DFT results

Task: estimate the LAK on r2SCAN geometries result for an In atom (neighbours O at 2.06, 2.07, 2.10, 2.15 and 2.16 Å; nearest metal Zn at 3.00 Å; 4.77 Å from the defect) at an O vacancy (charge +1; the missing O was bonded to 1 In and 2 Ga; nearest metals Ga at 1.8 Å, In at 2.3 Å, Ga at 3.0 Å, Zn at 3.1 Å and Ga at 3.4 Å) in amorphous In-Ga-Zn oxide (In:Ga:Zn = 1:1:2) (remark: not checked against measurements; a learned potential made the glass; it may ionize in a larger cell; the isotropic part lacks core polarization; this form is never the stable one in HSE06).
Answer: isotropic ¹¹⁵In hyperfine coupling 316 MHz, principal ¹¹⁵In hyperfine value (smallest in size) 309 MHz, principal ¹¹⁵In hyperfine value (middle in size) 310 MHz and principal ¹¹⁵In hyperfine value (largest in size) 330 MHz

Q: What does GGA-PBEsol give for O at the symmetric tilt GB in hcp Ru with boundary plane (11-21) and tilt axis [1-100] (1.19 solute atoms per nm²) (remark: the same calculation in r2SCAN missed its lab check)?
A: The segregation energy from its most stable site in bulk Ru (negative if bound) (most stable site) is -0.64 eV.

Task: estimate the r2SCAN+rVV10 result for H-passivated Si(111) (one H per top Si atom) in which 2.6 H/nm² have been swapped for Cl (1.15 nm² cell).
Answer: mean Bader charge (added Cl bonded to 1 Si) -0.77 e and mean Cl-Si bond length (added Cl bonded to 1 Si) 2.084 Å

Q: What does r²SCAN give for the metal atom (of those within 4 Å) whose 1s level changes most at an O vacancy (charge +2) in amorphous In-Ga-Zn oxide (In:Ga:Zn = 2:3:1) (remark: such values missed their lab check; a learned potential made the glass; some sites include a lasting rearrangement of the glass)?
A: The size of the quadrupole coupling C_Q of ⁷¹Ga (mean over 6 sites where that is Ga) is 19.7 MHz, the size of the quadrupole coupling C_Q of ⁷¹Ga (lowest of 6 sites where that is Ga) is 6.1 MHz, the size of the quadrupole coupling C_Q of ⁷¹Ga (highest of 6 sites where that is Ga) is 28.5 MHz and the scatter (1σ) of the size of the quadrupole coupling C_Q of ⁷¹Ga (over 6 sites where that is Ga) is 8.1 MHz.

Q: What does harmonic transition-state theory on r2SCAN+rVV10//rev-vdW-DF2 give for the splitting of adsorbed CH2CHCCH into adsorbed CHCHCCH and one hydrogen adatom on the silicon-terminated (10-11) plane of hexagonal MoSi2 (remark: the same calculation in rev-vdW-DF2 missed its lab check on barriers; a much lower path may exist)?
A: The log10 of the forward rate constant in s⁻¹ (200 °C) is 1.9, the log10 of the forward rate constant in s⁻¹ (300 °C) is 3.9, the log10 of the forward rate constant in s⁻¹ (400 °C) is 5.2, the log10 of the backward rate constant in s⁻¹ (300 °C, per site at unit coverages) is 3.3 and the log10 of the reaction probability per collision from the gas (300 °C) is 0.0.

Q: What does HSE give for Hg on Zr's site in monoclinic ZrO2 (P21/c) (net spin 1 μB at charge +1 and 0 μB at charge 0, in a metastable form at charge +1) (remark: the host also self-traps holes; such energies were too low in their lab check)?
A: The vertical emission energy if radiative (hole capture at charge 0) is 0.09 eV and the vertical photoionization energy (hole release from charge +1) is 1.93 eV.

Q: What does HSE give for H in an interstitial position in ordered Hf0.5Zr0.5O2 (Pc, #7) (an ordered alloy, in its lowest form at each charge) (remark: not checked against measurements)?
A: The lowest principal value of the elastic dipole (positive if it expands the crystal) (charge +1, Fermi level at the valence band top) is -1.8 eV, the middle principal value of the elastic dipole (positive if it expands the crystal) (charge +1, Fermi level at the valence band top) is 3.3 eV and the highest principal value of the elastic dipole (positive if it expands the crystal) (charge +1, Fermi level at the valence band top) is 5.5 eV.

Q: What does rev-vdW-DF2 give for ScBr2(ads) on Al3Sc(111) with Al/Sc termination (remark: this method missed its lab check)?
A: The formation energy (against Sc(s), HBr(g) and H2(g)) is -5.06 eV.